{"formula": "lithium ruthenate", "sg": "C2/m", "xc": "DFT (PBEsol)", "remark": "doubtful: a label or description may not fit the structure that was computed", "energy per atom referenced to the Immm atomic arrangement [meV per atom]": -13.57}